* C6H26As2Mn3N8S6 (space group P-1): r2SCAN+rVV10 electron eff. mass (22° off the (100) normal) 1.1 m₀, effective electron mass along a direction 14° from [010] 2.4 m₀, me* (2° from c*) 5.5 m₀
* MnMo₂S₄ (space group C2/m, #12): HSE06 hybrid DFT computed band gap 1.09 eV
* Y₃C₂ (space group P3̄m1, #164): r2SCAN+rVV10 elastic stiffness C11 169 GPa, elastic stiffness C12 46.5 GPa, elastic stiffness C13 14.9 GPa, elastic stiffness C33 81.1 GPa, elastic stiffness C44 10.7 GPa, elastic stiffness C14 -2.0 GPa
* TiNbIrPt (space group Pmmm): r2SCAN meta-GGA electron occupation of the 5d subshell per platinum atom 8.8, band center ε_5d − EF of occupied Pt states -4.23 eV
* Zr₄CuSnC₂ (space group P6̄m2, #187), Sn-119 Moessbauer spectrometry: r2SCAN meta-GGA Sn isomer shift δ (vs. CaSnO₃ or SnO₂) 2.07 mm/s, QS(Sn) 2.57 mm/s, principal EFG component Vzz at the Sn site -31.0 ×10²¹ V/m², asymmetry parameter of the electric field gradient at Sn 0.00
* Ba₈MgIn₂ (space group C2/m, #12): r2SCAN meta-GGA relative change in magnetic moment per unit volumetric strain, (dM/M)/(dV/V) 3.74, incompressibility K 12.0 GPa
* La₆C₂O₂N (space group C2/m, #12): r2SCAN meta-GGA electronic DOS at the Fermi energy 0.33 per eV per atom
* RbPbCoCl5 (space group C2/c): HSE06 hybrid DFT computed band gap 4.01 eV
* RaMgCr₂O₈ (space group P3̄m1, #164): r2SCAN meta-GGA density of states effective mass for electrons 11 m₀, NC (300 K) 9e+20 per cm³, splitting between the lowest and second-lowest conduction bands 0.00 eV, hole effective mass mh* 2.5 m₀, hole density-of-states effective mass 4.2 m₀, hole effective density of states (Nv) at 300 K 2.2e+20 per cm³
* NaBS4O14 (space group P21/c): r2SCAN meta-GGA mean Bader atomic volume of sodium 8.8 Å^3, mean Bader atomic volume of boron 1.2 Å^3, mean Bader atomic volume of sulfur 3.9 Å^3, mean Bader atomic volume of oxygen 16.8 Å^3
* Hf₄IrCu (space group Cmmm, #65): r2SCAN meta-GGA perceptual lightness L* 79, redness (a*) -1, b* value 0.00, CIE 1976 a,b chroma 1
* Ag5Au2Ga2 (space group C2/m): r2SCAN meta-GGA interband ε2 averaged over 800–2500 nm 37
* Ta₃V₈Sn (space group P3m1, #156): r2SCAN meta-GGA real dielectric function ε1(633 nm) 1.6, imaginary part of the dielectric constant at a wavelength of 633 nm 30
* La2SeS (space group P4/mmm): r2SCAN+rVV10 electron occupation of the 5d subshell per lanthanum atom 2.1, electron occupation of the 4f subshell per lanthanum atom 0.2, band center ε_4f − EF of occupied La states -2.30 eV, electron occupation of the 4p subshell per selenium atom 4.4, band center ε_4p − EF of occupied Se states -4.54 eV, electron occupation of the 3p subshell per sulfur atom 4.5
* Mg₂Ir₅ZnP₂ (space group P4/mbm, #127): r2SCAN meta-GGA mean Bader atomic volume of magnesium 5.3 Å^3, mean Bader atomic volume of iridium 19.8 Å^3, mean Bader atomic volume of zinc 11.1 Å^3, mean Bader atomic volume of phosphorus 11.9 Å^3
* NaAuSn (space group Pnma, #62): r2SCAN meta-GGA E_f -0.39 eV per atom